First-principles data

Calculations on BiIn4(010) surface in C2/m, monoclinic (d_slab = 4.7 Å) with PBEsol yield a surface energy per unit area of 0.46 J/m^2.
With r2SCAN, we obtain for the (100) surface of BaSr8Ca4 in I4/m (7.4 Å film) a surface energy per unit area of 0.45 J/m^2.
Calculations on the (001) surface of LaRhGe in C2/m (10.4 Å film) with PBEsol yield a surface energy per unit area of 0.88 J/m^2.
With r2SCAN, we obtain for InAgPd2Sc4(10-10) surface in R-3m, rhombohedral (d_slab = 4.1 Å) a surface energy per unit area of 1.34 J/m^2.
With PBEsol+D3, we obtain for the (010) surface of SrCaHgAs2 in Cmc21 (17.0 Å film) (remark: doubtful: it includes the strain energy of another functional's geometry) a surface energy per unit area of 1.03 J/m^2.
With HSE06, we obtain for ZnPt4Hf2Mg(10-10) surface in R-3m, rhombohedral (d_slab = 3.9 Å) (remark: doubtful: it includes the strain energy of another functional's geometry) a surface energy per unit area of 1.63 J/m^2.
With WC, we obtain for PtCaGeSi2(100) surface in I4mm, tetragonal (d_slab = 12.8 Å) (remark: doubtful: it includes the strain energy of another functional's geometry) a surface energy per unit area of 0.97 J/m^2.
With r2SCAN+SOC, we obtain for the (11-20) surface of BaCuBi in P-6m2 (11.6 Å film) a surface energy per unit area of 0.64 J/m^2.
Calculations on Mo6Nb(0001) surface in R-3m, rhombohedral (d_slab = 19.1 Å) with MACE-MPA-0 (machine-learned potential) yield a surface energy per unit area of 3.40 J/m^2.
Calculations on Zn4HgSTe4(100) surface in Imm2, orthorhombic (d_slab = 4.3 Å) with r2SCAN yield a surface energy per unit area of 0.23 J/m^2.
Calculations on Al3Fe4Mn(110) surface in P4/mmm, tetragonal (d_slab = 9.9 Å) with PET-OMat-S (machine-learned potential) yield a surface energy per unit area of 2.09 J/m^2.
With PBEsol, we obtain for CoWGe(10-10) surface in P-62m, hexagonal (d_slab = 10.4 Å) (remark: doubtful: the cells may differ in a second way, such as a distortion that only some of them made, so their differences needn't come from the stated change) a surface energy per unit area of 2.55 J/m^2.
With PBEsol, we obtain for ZnPtBa(11-20) surface in P-6m2, hexagonal (d_slab = 13.2 Å) a surface energy per unit area of 0.79 J/m^2.
Calculations on Ga2Mg4N(110) surface in I41/amd, tetragonal (d_slab = 7.5 Å) with HSE06 (remark: doubtful: it includes the strain energy of another functional's geometry) yield a surface energy per unit area of 1.26 J/m^2.
Calculations on Ru6NbTi5(001) surface in Immm, orthorhombic (d_slab = 6.5 Å) with r2SCAN+SOC (remark: doubtful: it includes the strain energy of another functional's geometry) yield a surface energy per unit area of 2.73 J/m^2.
With r2SCAN, we obtain for Sc3O(11-20) surface in P6322, hexagonal (d_slab = 8.4 Å) a surface energy per unit area of 1.55 J/m^2.